First-principles data

Nb2Co2GeTi (Pmc21) by DFT (PBEsol) (remark: doubtful: the average over energy may be far from the value at the Fermi level itself, and can even change the other way) -> DOS near E_F (about ±0.4 eV) 0.823 states/eV per atom
CoV4Se8 (C2/m), on the lattice of Ti4CoSe8 by DFT (PBEsol) -> DOS near E_F (about ±0.4 eV) 0.834 states/eV per atom, spin polarisation near the Fermi level 13.29 %, maximum spin magnetic moment on a single atom 0.697 Bohr magnetons
ordered Sn1.5Si1.5C4 (R3m), at 4.5 GPa by r2SCAN meta-GGA -> DOS near E_F (about ±0.4 eV) 0.037 states/eV per atom
PtCoIr2 (P4mm), spins up-down-up-down by DFT (PBEsol) -> DOS near E_F (about ±0.4 eV) 1.393 states/eV per atom, maximum spin magnetic moment on a single atom 0.839 Bohr magnetons